DFT results

Re substituting for Mo at the Σ9 (114)[1-10] symmetric tilt grain boundary in bcc Mo, uniaxial tensile strain along the GB normal at 0 K with fixed transverse dimensions, one rhenium atom per 0.21 nm² of GB, bicrystal of 36 sites, 4.5 Å wide at its narrowest, 14 Å between GBs, strain measured from the undoped bicrystal's length
functional: r²SCAN
remark: not fully relaxed
centre-to-nearest-nucleus radius of the biggest void at 15% elongation: 2.9 Å
largest lateral slip between neighbouring atoms (at 15% strain): 0.2 Å